RbHB2P2O9 in P21/c by r2SCAN meta-GGA → elastic constant (C46) 6.8 GPa
C12H14Cu3N16O6 in P-1 by r2SCAN+rVV10 → elastic constant (C44) 12.7 GPa, elastic constant (C55) 10.4 GPa, elastic constant (C66) 8.6 GPa, elastic constant (C14) 3.6 GPa, elastic constant (C15) -1.2 GPa, elastic constant (C16) -3.8 GPa
monoclinic InZn5 in #12 by r2SCAN meta-GGA → elastic constant (C46) -14.1 GPa
trigonal NiSrTeO6 in #149 by r2SCAN+U → elastic constant (C11) 241 GPa, elastic constant (C12) 98.6 GPa, elastic constant (C13) 61.9 GPa, elastic constant (C33) 135 GPa, elastic constant (C44) 45.7 GPa, elastic constant (C15) -18.2 GPa
(S8)3(AsI3) in R3m by r2SCAN+rVV10 → elastic constant (C11) 25.9 GPa, elastic constant (C12) 8.9 GPa, elastic constant (C13) 6.1 GPa, elastic constant (C33) 14.9 GPa, elastic constant (C44) 6.0 GPa, elastic constant (C14) 0.9 GPa
Zr2Zn2Al in Cmmm by r2SCAN meta-GGA → elastic constant (C44) 66.5 GPa, elastic constant (C55) 93.7 GPa, elastic constant (C66) 90.2 GPa
rhombohedral Cr8ZnCu3Se16 in #160 by r2SCAN meta-GGA → elastic constant (C11) 120 GPa, elastic constant (C12) 60.0 GPa, elastic constant (C13) 58.3 GPa, elastic constant (C33) 121 GPa, elastic constant (C44) 29.5 GPa, elastic constant (C14) -1.3 GPa
triclinic C14H28N2O4 in #2 by r2SCAN+rVV10 → elastic constant (C24) 4.2 GPa, elastic constant (C25) -1.9 GPa, elastic constant (C26) -5.0 GPa, elastic constant (C34) 2.5 GPa, elastic constant (C35) 0.5 GPa, elastic constant (C36) 0.3 GPa
tetragonal Rh2BaGeP in #107 by r2SCAN meta-GGA → elastic constant (C11) 173 GPa, elastic constant (C12) 69.2 GPa, elastic constant (C13) 52.1 GPa, elastic constant (C33) 101 GPa, elastic constant (C44) 35.5 GPa, elastic constant (C66) 88.9 GPa
SbO2F in Pnna by r2SCAN meta-GGA → elastic constant (C11) 219 GPa, elastic constant (C12) 20.0 GPa, elastic constant (C13) 70.2 GPa, elastic constant (C22) 60.0 GPa, elastic constant (C23) 31.2 GPa, elastic constant (C33) 131 GPa
quadruple perovskite Fe4Cu3PrO12 by r2SCAN+U → elastic constant (C11) 348 GPa, elastic constant (C12) 138 GPa, elastic constant (C44) 104 GPa
monoclinic Ag3In2P3O12 in #15 by r2SCAN meta-GGA → elastic constant (C44) 39.8 GPa, elastic constant (C55) 40.4 GPa, elastic constant (C66) 26.2 GPa, elastic constant (C15) 23.4 GPa, elastic constant (C25) 13.1 GPa, elastic constant (C35) 3.9 GPa
monoclinic RuSr2SbO6 in #14 by r2SCAN meta-GGA → elastic constant (C44) 67.8 GPa, elastic constant (C55) 64.5 GPa, elastic constant (C66) 45.8 GPa, elastic constant (C15) 7.6 GPa, elastic constant (C25) -10.2 GPa, elastic constant (C35) 6.8 GPa
tetragonal TlLiO2 in #141 by r2SCAN meta-GGA → elastic constant (C11) 136 GPa, elastic constant (C12) 83.2 GPa, elastic constant (C13) 68.5 GPa, elastic constant (C33) 91.8 GPa, elastic constant (C44) 54.8 GPa, elastic constant (C66) 56.6 GPa
tetragonal Zn5Au4Mn in #123 by r2SCAN meta-GGA → elastic constant (C11) 126 GPa, elastic constant (C12) 124 GPa, elastic constant (C13) 114 GPa, elastic constant (C33) 167 GPa, elastic constant (C44) 55.8 GPa, elastic constant (C66) 62.7 GPa
monoclinic In3Pd2Sr2 in #12 by r2SCAN meta-GGA → elastic constant (C44) 44.7 GPa, elastic constant (C55) 24.7 GPa, elastic constant (C66) 21.3 GPa, elastic constant (C15) 0.8 GPa, elastic constant (C25) 0.3 GPa, elastic constant (C35) 16.6 GPa